Computed values

formula; case; theory; remark; shortest Si-Ir distance [Å]; Bader charge of the Si solute [e]; expansion normal to the boundary, relative to the clean one [Å]
fcc Ir Σ5 (210)[001] symmetric tilt grain boundary with Si segregant; substitutional at Ir site, 6.05 solute atoms/nm²; r²SCAN; the solute changed the boundary's structure; 2.33; 1.56; -0.27